First-principles data

## HCOOH adsorbed on Ru(0001) precovered with 0.6 cymene per nm², 1.59 nm² cell, cymene: p-cymene
RPBE//rev-vdW-DF2 results
remark: the same calculation in rev-vdW-DF2 missed its lab check on clean surfaces; the clean surface's cell may differ in width
change in E_ads with respect to the pristine surface (positive = less strongly bound): 0.12 eV